{"formula": "As2S3", "sg": "P63", "xc": "r²SCAN+rVV10", "modulus of rigidity (G) [GPa]": 11, "modulus of elasticity in tension [GPa]": 27, "measured": "As2S3 (amorphous): shear modulus = 6.24 GPa (glass, listed for glass transition range), Young's modulus = 15.85 GPa (298 K)"}
{"formula": "TiNbSi2Te2", "sg": "P4mm", "xc": "r²SCAN+rVV10", "modulus of rigidity (G) [GPa]": 40, "modulus of elasticity in tension [GPa]": 97}